[r2SCAN meta-GGA] Co3Si (space group Pmmn): length of lattice vector a = 4.010 Å, unit cell dimension b = 4.880 Å, c-axis lattice parameter = 4.314 Å, ρ = 8.060 g/cc, avg. NN distance rNN = 2.420 Å, closest atom–atom distance = 2.419 Å